1. amorphous Sn66Ga34 oxide: DFT (r2SCAN) (remark: a learned potential made the glass) total dielectric constant (electronic + ionic) 13.535
2. amorphous In12.8Sn12.4Si10.3O64.5: DFT (r2SCAN) (remark: a learned potential made the glass) total dielectric constant (electronic + ionic) 11.573
3. amorphous Zr13.5La12.3Mg9.5Hf4.4O53N7.2: DFT (r2SCAN) (remark: a learned potential made the glass) total dielectric constant (electronic + ionic) 21.751
4. amorphous Hf60Zr40 oxide: DFT (r2SCAN) (remark: a learned potential made the glass) total dielectric constant (electronic + ionic) 21.412
5. amorphous Ti20Ta8.4Al1.9Zr1.9O67.7: DFT (r2SCAN) (remark: a learned potential made the glass) total dielectric constant (electronic + ionic) 23.390
6. amorphous Si56B30Zr9Al5 oxynitride with 16% N: DFT (r2SCAN) (remark: a learned potential made the glass) total dielectric constant (electronic + ionic) 5.444
7. amorphous Hf20.8Sr9.4La7.5O62.3: DFT (r2SCAN) (remark: a learned potential made the glass) total dielectric constant (electronic + ionic) 18.901
8. amorphous Al29.8Mg12.8O57.4: DFT (r2SCAN) (remark: a learned potential made the glass) total dielectric constant (electronic + ionic) 8.506